Relaxed structures from a DFT study of these cases:
- bis(cyclopentadienyl)dimethylhafnium adsorbed on a full inhibitor layer of trimethoxy(propyl)silane (bound by Si(nPr)(OMe)3 → SiC6H15O3* + ½ H2; 1.9 per nm²) on bare Ru(0001)
- the reaction HfCp2Me2 → C12H15Hf* + H* (by C-H scission; HfCp2Me2 = bis(cyclopentadienyl)dimethylhafnium) at a full inhibitor layer of trimethoxy(propyl)silane (bound by Si(nPr)(OMe)3 → SiC6H15O3* + ½ H2; 1.9 per nm²) on bare Ru(0001)
- the reaction [C6H15O3Si]* + HfCp2Me2 → Me* + [C6H15O3Si]Hf(C5H5)2Me* (HfCp2Me2 = bis(cyclopentadienyl)dimethylhafnium) at a full inhibitor layer of trimethoxy(propyl)silane (bound by Si(nPr)(OMe)3 → SiC6H15O3* + ½ H2; 1.9 per nm²) on bare Ru(0001)
- bis(cyclopentadienyl)dimethylhafnium adsorbed on a full inhibitor layer of trimethoxy(propyl)silane (bound by Si(nPr)(OMe)3 → SiC6H15O3* + ½ H2; 1.9 per nm²), less one molecule per cell, on bare Ru(0001)
- the reaction HfCp2Me2 → C12H15Hf* + H* (by C-H scission; HfCp2Me2 = bis(cyclopentadienyl)dimethylhafnium) at a full inhibitor layer of trimethoxy(propyl)silane (bound by Si(nPr)(OMe)3 → SiC6H15O3* + ½ H2; 1.9 per nm²), less one molecule per cell, on bare Ru(0001)
- the reaction [C6H15O3Si]* + HfCp2Me2 → Me* + [C6H15O3Si]Hf(C5H5)2Me* (HfCp2Me2 = bis(cyclopentadienyl)dimethylhafnium) at a full inhibitor layer of trimethoxy(propyl)silane (bound by Si(nPr)(OMe)3 → SiC6H15O3* + ½ H2; 1.9 per nm²), less one molecule per cell, on bare Ru(0001)

They can include metastable forms and reference structures, such as a clean host or a free molecule. Learned potentials proposed many of the starting structures, and made any amorphous part.

A slab (C18H45O9Ru100Si3), relaxed in r2SCAN+rVV10 with the first 50 atoms held:
175
Lattice="13.485 0 0 -6.7425 11.6784 0 0 0 27.5" pbc="T T F"
Ru 0 1.557 6
Ru 2.697 1.557 6
Ru 5.394 1.557 6
Ru 8.091 1.557 6
Ru 10.788 1.557 6
Ru -1.349 3.893 6
Ru 1.348 3.893 6
Ru 4.045 3.893 6
Ru 6.742 3.893 6
Ru 9.439 3.893 6
Ru -2.697 6.229 6
Ru 0 6.229 6
Ru 2.697 6.229 6
Ru 5.394 6.229 6
Ru 8.091 6.229 6
Ru -4.046 8.564 6
Ru -1.349 8.564 6
Ru 1.348 8.564 6
Ru 4.045 8.564 6
Ru 6.742 8.564 6
Ru -5.394 10.9 6
Ru -2.697 10.9 6
Ru 0 10.9 6
Ru 2.697 10.9 6
Ru 5.394 10.9 6
Ru 1.348 0.779 8.126
Ru 4.045 0.779 8.126
Ru 6.742 0.779 8.126
Ru 9.439 0.779 8.126
Ru 12.136 0.779 8.126
Ru 0 3.114 8.126
Ru 2.697 3.114 8.126
Ru 5.394 3.114 8.126
Ru 8.091 3.114 8.126
Ru 10.788 3.114 8.126
Ru -1.349 5.45 8.126
Ru 1.348 5.45 8.126
Ru 4.045 5.45 8.126
Ru 6.742 5.45 8.126
Ru 9.439 5.45 8.126
Ru -2.697 7.786 8.126
Ru 0 7.786 8.126
Ru 2.697 7.786 8.126
Ru 5.394 7.786 8.126
Ru 8.091 7.786 8.126
Ru -4.046 10.121 8.126
Ru -1.349 10.121 8.126
Ru 1.348 10.121 8.126
Ru 4.045 10.121 8.126
Ru 6.742 10.121 8.126
Ru 8.1 1.547 10.226
Ru 2.688 1.553 10.25
Ru 10.785 1.551 10.247
Ru 4.043 3.889 10.248
Ru -2.686 6.224 10.25
Ru -0.002 6.223 10.248
Ru 5.391 6.231 10.248
Ru 8.087 6.237 10.247
Ru -1.344 8.571 10.241
Ru 4.04 8.564 10.243
Ru 6.744 8.567 10.25
Ru -2.694 10.902 10.248
Ru 0 1.554 10.26
Ru 5.384 1.556 10.25
Ru -1.343 3.894 10.258
Ru 1.342 3.896 10.256
Ru 6.73 3.895 10.251
Ru 9.45 3.891 10.252
Ru 2.696 6.226 10.253
Ru -4.057 8.567 10.264
Ru 1.345 8.561 10.261
Ru -5.395 10.899 10.267
Ru 0.003 10.894 10.265
Ru 2.695 10.909 10.264
Ru 5.394 10.903 10.264
Ru 1.357 0.799 12.291
Ru 4.04 0.802 12.294
Ru 6.742 0.784 12.319
Ru 12.096 0.768 12.287
Ru -0.009 3.103 12.35
Ru 2.717 3.108 12.295
Ru 5.335 3.129 12.292
Ru 8.087 3.128 12.295
Ru 10.783 3.097 12.286
Ru 4.048 5.443 12.298
Ru 6.717 5.439 12.299
Ru 9.438 5.441 12.268
Ru 1.377 5.463 12.298
Ru -2.669 7.794 12.274
Ru 0.005 7.791 12.291
Ru 2.717 7.761 12.29
Ru 5.345 7.772 12.276
Ru -4.016 10.132 12.331
Ru -1.34 10.124 12.281
Ru 4.046 10.133 12.281
Ru 6.718 10.12 12.349
Ru 9.393 0.81 12.405
Ru -1.369 5.456 12.375
Ru 8.079 7.733 12.355
Ru 1.365 10.071 12.354
H 7.716 3.4 14.121
H 7.005 0.723 14.178
C 8.095 1.148 14.188
H -2.269 7.685 14.415
H 7.136 5.505 14.502
C -1.69 5.583 14.533
C 8.18 7.403 14.521
O -4.067 10.033 14.537
O -0.141 3.093 14.605
O 6.795 9.963 14.629
H -2.73 5.241 14.681
H 1.696 5.952 14.672
H 9.17 6.974 14.735
O 1.727 10.111 14.696
H 1.202 1.543 14.801
C 7.996 2.545 14.823
H -0.587 7.426 14.8
H 2.68 8.288 14.838
H 5.154 8.68 14.787
H 6.108 6.851 14.917
H -2.074 10.33 14.914
H 10.134 2.769 15.027
C -1.591 7.031 15.018
H -0.504 1.125 15.137
C 7.115 6.459 15.084
Si 8.157 9.115 15.11
H 4.848 10.403 15.095
H 3.627 0.068 15.169
C 0.27 1.887 15.269
H 2.342 4.414 15.279
C 5.553 9.589 15.25
C -3.042 10.662 15.303
C 2.018 8.924 15.44
Si 1.985 11.599 15.394
H 7.105 2.584 15.466
Si -0.674 4.399 15.507
C 9.224 2.998 15.589
C 1.845 5.342 15.582
H 1.092 8.382 15.64
H 9.194 4.074 15.766
O 10.267 0.101 15.872
O 0.621 5.083 16.247
H 5.936 0.369 16.288
H 0.433 2.081 16.332
H 2.502 5.899 16.255
H 5.708 9.418 16.321
H 2.511 9.173 16.385
H -3.139 10.388 16.355
C -1.934 7.288 16.484
H -0.437 10.326 16.538
H 9.294 2.505 16.561
C 7.281 6.099 16.561
O -1.478 3.633 16.717
H -2.951 6.958 16.713
H -1.873 8.354 16.722
O -5.285 9.258 16.749
H 8.295 5.748 16.768
H -5.965 11.237 16.817
O 1.162 11.62 16.823
H 6.582 5.312 16.854
C -0.224 11.34 16.891
H 11.291 1.355 17.129
H -1.24 6.762 17.142
C 10.785 0.389 17.162
H 7.109 6.973 17.192
H 4.768 11.295 17.428
C -5.582 10.445 17.469
H 9.995 0.407 17.915
H -2.71 4.841 17.872
H -0.54 11.425 17.932
C -1.864 4.153 17.971
H -4.684 10.811 17.974
H 7.149 10.224 18.228
H -1.036 4.676 18.458
H 11.312 3.318 18.604

A slab (C30H61HfO9Ru100Si3), relaxed in r2SCAN+rVV10 with the first 50 atoms held:
204
Lattice="13.485 0 0 -6.7425 11.6784 0 0 0 30" pbc="T T F"
Ru 0 1.557 6
Ru 2.697 1.557 6
Ru 5.394 1.557 6
Ru 8.091 1.557 6
Ru 10.788 1.557 6
Ru -1.349 3.893 6
Ru 1.348 3.893 6
Ru 4.045 3.893 6
Ru 6.742 3.893 6
Ru 9.439 3.893 6
Ru -2.697 6.229 6
Ru 0 6.229 6
Ru 2.697 6.229 6
Ru 5.394 6.229 6
Ru 8.091 6.229 6
Ru -4.046 8.564 6
Ru -1.349 8.564 6
Ru 1.348 8.564 6
Ru 4.045 8.564 6
Ru 6.742 8.564 6
Ru -5.394 10.9 6
Ru -2.697 10.9 6
Ru 0 10.9 6
Ru 2.697 10.9 6
Ru 5.394 10.9 6
Ru 1.348 0.779 8.126
Ru 4.045 0.779 8.126
Ru 6.742 0.779 8.126
Ru 9.439 0.779 8.126
Ru 12.136 0.779 8.126
Ru 0 3.114 8.126
Ru 2.697 3.114 8.126
Ru 5.394 3.114 8.126
Ru 8.091 3.114 8.126
Ru 10.788 3.114 8.126
Ru -1.349 5.45 8.126
Ru 1.348 5.45 8.126
Ru 4.045 5.45 8.126
Ru 6.742 5.45 8.126
Ru 9.439 5.45 8.126
Ru -2.697 7.786 8.126
Ru 0 7.786 8.126
Ru 2.697 7.786 8.126
Ru 5.394 7.786 8.126
Ru 8.091 7.786 8.126
Ru -4.046 10.121 8.126
Ru -1.349 10.121 8.126
Ru 1.348 10.121 8.126
Ru 4.045 10.121 8.126
Ru 6.742 10.121 8.126
Ru 2.692 1.556 10.216
Ru 5.404 1.556 10.241
Ru 5.387 6.232 10.24
Ru -1.347 8.564 10.243
Ru 4.045 8.565 10.246
Ru -2.691 10.897 10.246
Ru 0.005 10.906 10.246
Ru 5.39 10.901 10.248
Ru -0.004 1.553 10.252
Ru 8.091 1.555 10.252
Ru 10.79 1.558 10.257
Ru -1.347 3.9 10.26
Ru 1.34 3.896 10.254
Ru 4.044 3.9 10.251
Ru 6.741 3.893 10.255
Ru 9.446 3.897 10.253
Ru -2.686 6.224 10.252
Ru -0.006 6.224 10.256
Ru 2.696 6.228 10.251
Ru 8.092 6.241 10.258
Ru -4.056 8.561 10.267
Ru 1.346 8.564 10.259
Ru 6.749 8.563 10.262
Ru -5.398 10.896 10.263
Ru 2.692 10.896 10.263
Ru 1.36 0.801 12.301
Ru 4.03 0.795 12.277
Ru 9.463 0.799 12.335
Ru 12.138 0.775 12.27
Ru -0.033 3.105 12.331
Ru 2.702 3.104 12.314
Ru 5.397 3.145 12.292
Ru 8.106 3.146 12.283
Ru 10.776 3.118 12.284
Ru 6.734 5.425 12.295
Ru 9.43 5.423 12.287
Ru 1.369 5.466 12.295
Ru 4.036 5.46 12.3
Ru -2.669 7.793 12.282
Ru -0.002 7.782 12.285
Ru 2.713 7.762 12.295
Ru 5.346 7.778 12.286
Ru -4.012 10.1 12.332
Ru -1.348 10.099 12.266
Ru 1.335 10.092 12.337
Ru 4.056 10.108 12.276
Ru 6.705 10.133 12.346
Ru 6.715 0.818 12.35
Ru -1.347 5.463 12.444
Ru 8.073 7.746 12.38
C 2.757 1.537 13.984
H 1.915 0.938 14.382
H 3.685 1.069 14.373
H 2.71 2.56 14.419
C 6.449 0.875 14.515
H 5.383 2.795 14.494
H 5.677 0.11 14.639
O 9.406 0.751 14.607
H 1.601 4.536 14.551
H 6.762 5.727 14.583
C 7.993 7.51 14.569
H -2.158 7.66 14.645
O -4.064 10.072 14.618
O 1.26 10.19 14.612
H -2.647 5.259 14.715
C -1.588 5.582 14.665
H 5.846 7.207 14.696
O 6.789 10.162 14.654
H 11.205 1.629 14.847
H 3.022 9.119 14.808
H -2.027 9.903 14.849
H -0.147 0.95 14.923
O -0.287 2.987 14.908
H 7.791 3.354 14.907
H 8.913 6.976 14.854
H 4.863 10.805 14.883
H -0.491 7.412 15.047
Si 7.967 0.104 15.103
H 1.616 6.241 15.097
C 6.773 6.732 15.059
Si 8.085 9.222 15.136
C 5.999 2.173 15.19
C -1.495 7.003 15.237
H 1.533 8.276 15.248
C 10.237 1.643 15.34
H 9.84 2.66 15.285
C 2.055 9.231 15.311
C 1.727 5.205 15.416
C -2.9 10.209 15.437
C 5.571 10.161 15.411
H 5.151 9.155 15.468
C -0.03 1.778 15.627
C 7.114 3.056 15.722
Si -0.769 4.342 15.707
H -2.794 11.253 15.743
H 2.733 5.037 15.815
H 0.992 1.78 16
H 5.305 1.941 16.014
H 6.717 3.976 16.15
H -2.986 9.581 16.322
H 10.31 1.314 16.379
O 0.722 4.885 16.445
H 2.19 9.536 16.35
H 5.755 10.546 16.417
H -0.723 1.666 16.462
H 7.698 2.545 16.494
H 2.82 2.628 16.493
C 6.663 6.535 16.573
H 10.001 4.57 16.717
C -1.859 7.168 16.717
H 3.33 7.169 16.742
O 8.175 0.06 16.751
H 5.79 5.917 16.814
O -5.366 9.363 16.789
H -5.183 11.449 16.754
H -2.927 7.003 16.881
O -1.566 3.812 17.035
H 7.553 6.037 16.97
H 6.564 7.49 17.093
H -1.62 8.173 17.077
H -0.092 10.389 17.226
H 0.753 7.748 17.309
H -1.312 6.465 17.353
C 10.616 4.117 17.5
C -5.257 10.609 17.454
H 6.31 0.414 17.604
C 2.828 2.845 17.552
C 0.355 11.33 17.575
C 2.852 7.096 17.709
H 10.139 3.193 17.83
H 4.706 4.017 17.769
C 1.502 7.418 18.012
H -4.364 10.617 18.086
H -6.131 10.766 18.094
C 3.825 3.588 18.225
H 0.941 1.919 18.297
H 10.675 4.805 18.346
Hf 1.753 4.957 18.382
C 1.853 2.459 18.5
H 0.734 11.174 18.586
C 3.475 6.679 18.906
H 4.506 6.377 19.003
H -0.869 5.421 19.33
C 1.301 7.208 19.39
H -0.531 3.698 19.487
C 3.48 3.633 19.6
C -0.104 4.694 19.62
C 2.262 2.942 19.769
C 2.512 6.734 19.946
H 0.376 7.354 19.923
H 4.047 4.119 20.378
H 1.725 2.815 20.695
H 0.073 4.842 20.692
H 2.676 6.473 20.981

A slab (C30H61HfO9Ru100Si3), relaxed in r2SCAN+rVV10 with the first 50 atoms held:
204
Lattice="13.485 0 0 -6.7425 11.6784 0 0 0 30" pbc="T T F"
Ru 0 1.557 6
Ru 2.697 1.557 6
Ru 5.394 1.557 6
Ru 8.091 1.557 6
Ru 10.788 1.557 6
Ru -1.349 3.893 6
Ru 1.348 3.893 6
Ru 4.045 3.893 6
Ru 6.742 3.893 6
Ru 9.439 3.893 6
Ru -2.697 6.229 6
Ru 0 6.229 6
Ru 2.697 6.229 6
Ru 5.394 6.229 6
Ru 8.091 6.229 6
Ru -4.046 8.564 6
Ru -1.349 8.564 6
Ru 1.348 8.564 6
Ru 4.045 8.564 6
Ru 6.742 8.564 6
Ru -5.394 10.9 6
Ru -2.697 10.9 6
Ru 0 10.9 6
Ru 2.697 10.9 6
Ru 5.394 10.9 6
Ru 1.348 0.779 8.126
Ru 4.045 0.779 8.126
Ru 6.742 0.779 8.126
Ru 9.439 0.779 8.126
Ru 12.136 0.779 8.126
Ru 0 3.114 8.126
Ru 2.697 3.114 8.126
Ru 5.394 3.114 8.126
Ru 8.091 3.114 8.126
Ru 10.788 3.114 8.126
Ru -1.349 5.45 8.126
Ru 1.348 5.45 8.126
Ru 4.045 5.45 8.126
Ru 6.742 5.45 8.126
Ru 9.439 5.45 8.126
Ru -2.697 7.786 8.126
Ru 0 7.786 8.126
Ru 2.697 7.786 8.126
Ru 5.394 7.786 8.126
Ru 8.091 7.786 8.126
Ru -4.046 10.121 8.126
Ru -1.349 10.121 8.126
Ru 1.348 10.121 8.126
Ru 4.045 10.121 8.126
Ru 6.742 10.121 8.126
Ru 2.693 1.557 10.217
Ru 5.401 1.555 10.244
Ru 1.342 3.898 10.249
Ru 2.697 6.229 10.244
Ru 5.387 6.231 10.237
Ru -1.347 8.562 10.246
Ru 4.044 8.566 10.247
Ru -2.693 10.898 10.249
Ru 0.004 10.906 10.248
Ru 5.389 10.903 10.246
Ru -0.006 1.553 10.251
Ru 8.09 1.553 10.254
Ru 10.789 1.558 10.26
Ru -1.346 3.901 10.263
Ru 4.043 3.897 10.25
Ru 6.74 3.891 10.255
Ru 9.445 3.899 10.251
Ru -2.684 6.222 10.253
Ru -0.004 6.226 10.257
Ru 8.094 6.24 10.256
Ru -4.055 8.559 10.267
Ru 1.345 8.563 10.254
Ru 6.748 8.564 10.262
Ru -5.397 10.896 10.263
Ru 2.693 10.898 10.263
Ru 1.353 0.802 12.303
Ru 4.025 0.797 12.283
Ru 9.465 0.799 12.338
Ru 12.14 0.785 12.273
Ru -0.026 3.107 12.322
Ru 2.696 3.11 12.323
Ru 5.396 3.143 12.293
Ru 8.106 3.147 12.283
Ru 10.782 3.114 12.285
Ru 6.736 5.421 12.291
Ru 9.426 5.42 12.285
Ru 1.367 5.462 12.292
Ru 4.042 5.455 12.289
Ru -2.669 7.784 12.289
Ru -0.013 7.781 12.286
Ru 2.715 7.772 12.288
Ru 5.343 7.777 12.284
Ru -4.017 10.097 12.332
Ru -1.349 10.097 12.269
Ru 1.335 10.086 12.335
Ru 4.05 10.106 12.276
Ru 6.703 10.141 12.344
Ru 6.715 0.817 12.356
Ru 8.06 7.748 12.378
Ru -1.327 5.457 12.461
C 2.728 1.534 13.986
H 1.87 0.941 14.37
H 3.645 1.067 14.399
H 2.666 2.56 14.417
C 6.452 0.868 14.528
H 5.346 2.761 14.497
H 5.693 0.085 14.629
O 9.42 0.727 14.624
H 6.638 5.767 14.585
H 1.697 6.23 14.561
H 5.735 7.258 14.65
H -2.664 7.357 14.563
C 7.897 7.527 14.56
O -4.075 10.046 14.618
O 1.248 10.181 14.589
O 6.765 10.198 14.646
H -2.515 4.826 14.674
C -1.619 5.476 14.703
H 8.785 6.955 14.848
H -2.046 9.767 14.818
H 11.149 1.746 14.91
H 2.688 8.74 14.92
H -0.215 1.007 15.043
O -0.174 3.039 15.04
H 7.695 3.414 14.978
H 2.661 4.82 15.05
C 6.653 6.781 15.038
H 4.915 11.006 14.997
Si 7.969 0.084 15.108
H 4.971 9.244 15.107
Si 8.045 9.235 15.126
C 5.957 2.149 15.205
H 9.692 2.68 15.261
C -2.011 6.833 15.29
H 1.013 8.269 15.255
C 1.737 9.081 15.35
C 5.513 10.162 15.347
C 10.158 1.695 15.36
C 2.087 5.671 15.424
H -1.134 7.489 15.365
C -2.887 10.157 15.405
H -2.713 11.207 15.646
Si -0.426 4.526 15.659
C -0.012 1.816 15.75
C 7.026 3.062 15.777
H 5.243 1.894 16.006
H 2.731 6.327 16.009
H 1.01 1.713 16.108
H 6.578 3.948 16.231
O 0.992 5.231 16.251
H -2.985 9.591 16.333
H 10.206 1.394 16.41
H 2.579 3.09 16.444
H 1.866 9.375 16.394
H 5.685 10.23 16.425
H 7.624 2.554 16.541
H 9.895 6.047 16.546
H -0.702 1.747 16.595
C 6.515 6.619 16.552
C -2.753 6.745 16.625
O 8.181 0.008 16.754
H 10.791 3.681 16.846
H 5.642 6.006 16.792
O -5.396 9.397 16.781
H -4.803 11.406 16.781
H -3.168 7.703 16.945
H 7.396 6.129 16.977
H 6.41 7.586 17.05
H 0.002 7.582 17.216
O -0.77 4.249 17.342
H -0.165 10.454 17.285
H -2.095 6.383 17.416
C -5.274 10.652 17.423
C 2.637 3.257 17.509
H 6.344 0.511 17.595
H 4.056 4.965 17.645
C 0.339 11.38 17.595
C -2.052 3.731 17.725
H -6.259 11.03 17.725
H 2.642 7.518 17.75
C 3.402 4.264 18.14
H 11.552 2.738 18.158
C 0.453 7.339 18.165
H 1.238 1.74 18.345
H -4.661 10.536 18.321
C 1.843 7.269 18.432
C 1.94 2.545 18.504
H -2.512 4.391 18.456
Hf 1.037 4.913 18.562
H 0.712 11.239 18.611
C -0.234 6.969 19.334
H -1.305 6.89 19.444
C 3.215 4.131 19.541
C 2.308 3.079 19.763
C 2.003 6.897 19.789
H -0.542 2.953 19.956
C -0.329 4.009 20.153
H -1.286 4.533 20.227
H 3.703 4.712 20.306
C 0.725 6.691 20.34
H 2.942 6.805 20.308
H 1.953 2.737 20.72
H 0.119 4.053 21.149
H 0.508 6.381 21.349

A slab (C18H45O9Ru100Si3), relaxed in r2SCAN+rVV10 with the first 50 atoms held:
175
Lattice="13.485 0 0 -6.7425 11.6784 0 0 0 27.5" pbc="T T F"
Ru 0 1.557 6
Ru 2.697 1.557 6
Ru 5.394 1.557 6
Ru 8.091 1.557 6
Ru 10.788 1.557 6
Ru -1.349 3.893 6
Ru 1.348 3.893 6
Ru 4.045 3.893 6
Ru 6.742 3.893 6
Ru 9.439 3.893 6
Ru -2.697 6.229 6
Ru 0 6.229 6
Ru 2.697 6.229 6
Ru 5.394 6.229 6
Ru 8.091 6.229 6
Ru -4.046 8.564 6
Ru -1.349 8.564 6
Ru 1.348 8.564 6
Ru 4.045 8.564 6
Ru 6.742 8.564 6
Ru -5.394 10.9 6
Ru -2.697 10.9 6
Ru 0 10.9 6
Ru 2.697 10.9 6
Ru 5.394 10.9 6
Ru 1.348 0.779 8.126
Ru 4.045 0.779 8.126
Ru 6.742 0.779 8.126
Ru 9.439 0.779 8.126
Ru 12.136 0.779 8.126
Ru 0 3.114 8.126
Ru 2.697 3.114 8.126
Ru 5.394 3.114 8.126
Ru 8.091 3.114 8.126
Ru 10.788 3.114 8.126
Ru -1.349 5.45 8.126
Ru 1.348 5.45 8.126
Ru 4.045 5.45 8.126
Ru 6.742 5.45 8.126
Ru 9.439 5.45 8.126
Ru -2.697 7.786 8.126
Ru 0 7.786 8.126
Ru 2.697 7.786 8.126
Ru 5.394 7.786 8.126
Ru 8.091 7.786 8.126
Ru -4.046 10.121 8.126
Ru -1.349 10.121 8.126
Ru 1.348 10.121 8.126
Ru 4.045 10.121 8.126
Ru 6.742 10.121 8.126
Ru 2.689 1.555 10.245
Ru -2.687 6.224 10.248
Ru -0.003 6.226 10.242
Ru 5.388 6.229 10.238
Ru -1.348 8.57 10.242
Ru 4.044 8.565 10.248
Ru -2.695 10.903 10.249
Ru 0.001 1.557 10.254
Ru 5.396 1.555 10.25
Ru 8.087 1.555 10.257
Ru 10.789 1.558 10.253
Ru -1.344 3.897 10.255
Ru 1.344 3.896 10.254
Ru 4.044 3.894 10.256
Ru 6.738 3.891 10.258
Ru 9.441 3.895 10.254
Ru 2.696 6.227 10.255
Ru 8.089 6.238 10.26
Ru -4.057 8.566 10.268
Ru 1.345 8.561 10.258
Ru 6.747 8.564 10.258
Ru -5.395 10.899 10.267
Ru 0.002 10.905 10.253
Ru 2.689 10.896 10.263
Ru 5.389 10.905 10.251
Ru 1.358 0.797 12.289
Ru 4.014 0.802 12.28
Ru 9.467 0.79 12.337
Ru 12.138 0.778 12.269
Ru 2.712 3.112 12.29
Ru 5.359 3.124 12.31
Ru 8.109 3.142 12.285
Ru 10.772 3.109 12.276
Ru 6.725 5.424 12.3
Ru 9.429 5.432 12.287
Ru 1.371 5.467 12.298
Ru 4.028 5.45 12.297
Ru -2.676 7.796 12.288
Ru -0.001 7.781 12.281
Ru 2.711 7.769 12.293
Ru 5.344 7.779 12.285
Ru -4.026 10.136 12.341
Ru -1.351 10.11 12.27
Ru 1.335 10.081 12.342
Ru 4.053 10.107 12.276
Ru 6.703 10.138 12.342
Ru 6.72 0.809 12.354
Ru 0.005 3.112 12.35
Ru -1.38 5.46 12.377
Ru 8.061 7.748 12.363
H -2.493 7.637 14.413
C 6.543 0.871 14.524
H 5.521 2.814 14.502
C -1.831 5.556 14.516
H 6.673 5.749 14.494
C 7.942 7.512 14.536
O 9.488 0.699 14.578
O -0.079 3.168 14.615
H -2.865 5.171 14.631
O -4.114 10.032 14.571
O 1.305 10.145 14.607
O 6.732 10.137 14.635
H 5.738 0.149 14.68
H 8.007 3.284 14.748
H 1.594 6.085 14.738
H 5.782 7.252 14.658
H 4.696 10.4 14.735
H 8.841 6.961 14.842
H -0.806 7.433 14.844
H 2.659 8.597 14.827
H 0.397 1.189 14.921
H 11.404 1.308 14.963
C 6.704 6.747 14.997
C -1.8 7.002 15.024
H -2.118 10.151 15.013
Si 8.052 0.057 15.107
H 10.179 2.584 15.066
Si 8.037 9.216 15.136
C 6.171 2.203 15.177
H 1.738 2.328 15.161
H -3.043 11.668 15.203
C 10.391 1.539 15.301
C 0.668 2.17 15.329
H 2.285 4.597 15.409
C 1.834 9.061 15.381
C 5.534 10.231 15.42
C -3.063 10.585 15.358
Si -0.76 4.426 15.493
H 1.044 8.321 15.524
C 7.348 3.061 15.605
C 1.718 5.499 15.664
H 5.521 2.026 16.048
H 7.017 4.017 16.006
H 5.357 9.31 15.981
H 5.611 11.077 16.106
O 0.473 5.185 16.263
H 2.19 9.426 16.347
H 10.288 1.359 16.371
H 0.431 2.214 16.395
H 7.95 2.561 16.37
H 2.302 6.097 16.37
H -3.212 10.349 16.412
C 6.601 6.494 16.503
C -2.191 7.225 16.485
O 8.278 0.013 16.744
O -1.553 3.598 16.672
H 5.749 5.849 16.734
H -3.207 6.877 16.686
H -2.148 8.286 16.744
O 8.077 9.35 16.774
H 10.051 4.468 16.86
H 7.51 6.014 16.877
H -5.511 11.443 16.862
H -1.503 6.695 17.149
H 6.488 7.43 17.051
H 0.017 10.379 17.326
C 10.843 4.015 17.467
C -5.538 10.558 17.508
H 6.413 0.428 17.572
C 0.457 11.346 17.601
H 10.432 3.138 17.969
H 7.001 10.556 18.055
H -2.327 4.736 18.226
H -4.719 10.63 18.228
H 0.84 11.274 18.619
